When the gas-phase dissociative electron attachment e⁻ + GaMe2(OCH2CF3) → GaMe2⁻ + OCH2CF3 is calculated with r2SCAN-D4//ωB97X-D3(BJ) (remark: not checked against measurements), the thermochemical onset at 0 K is 3.22 eV. When the reaction NbOCl₂(g) + e⁻ → NbOCl⁺(g) + Cl(g) + 2e⁻ is calculated with PBE0-D3(BJ)//ωB97X-D3(BJ) (remark: not checked against measurements), the thermochemical onset at 0 K is 12.71 eV.